Calculated properties

Cu2AgCo (Pmm2), -1.6% uniaxial strain parallel to [001] by PET-OMat-S (machine-learned potential) => strain energy per atom 1.177 meV atom⁻¹, applied uniaxial stress (σ > 0 for tension) -1.720 GPa
wurtzite ZnO (P63mc), -0.75% biaxial strain in the (0001) plane by PBE+D3(BJ) => strain energy per atom 1.060 meV atom⁻¹, average of the two in-plane principal stresses (tension taken as positive) -1.596 GPa
InScN2 (C2/m), biaxially strained by +1.6% in the (001) plane by GGA-PBE => strain energy per atom 5.912 meV atom⁻¹, average of the two in-plane principal stresses (tension taken as positive) 4.811 GPa
HfZrO4 (HZO) (P21/m), +6.75% shear, axes [100] and [010] by SevenNet-l3i5 (machine-learned potential) => strain energy per atom 7.794 meV atom⁻¹, tangential stress 3.038 GPa
TiSiO4 (titanium orthosilicate) (P-6m2), +3% uniaxial strain parallel to [1-100] by PET-OMAD-S (machine-learned potential) => strain energy per atom 4.295 meV atom⁻¹, applied uniaxial stress (σ > 0 for tension) 2.325 GPa
PtPdSi (F-43m), +1.5% biaxial strain in the (001) plane by GGA-PBEsol (remark: doubtful) => strain energy per atom 2.470 meV atom⁻¹
WMoS3Se (P3m1), +2.25% shear strain between [1-100] and [11-20] by GFN1-xTB (tight binding) => strain energy per atom 1.909 meV atom⁻¹, tangential stress 1.531 GPa
Al3GaAs4 (Amm2), uniaxial ε_[100] = +3%, ε⊥ = 0 by GFN1-xTB (tight binding) => strain energy per atom 6.313 meV atom⁻¹, applied uniaxial stress (σ > 0 for tension) 2.912 GPa